[DFT-r2SCAN] 2H-MoS2 (P63/mmc), N on S's site next to W on Mo's site, 2H polytype, at the measured lattice, charge -1 (remark: such values missed their lab check, which had only other elements): initial-state S 2p core-level shift (CLS) in binding energy vs. pristine bulk, mean over 2 atoms 4.0 Å from the defect centre = -0.48 eV, initial-state Mo 3d BE shift vs. pristine bulk (one atom, 4.1 Å from defect center) = -0.40 eV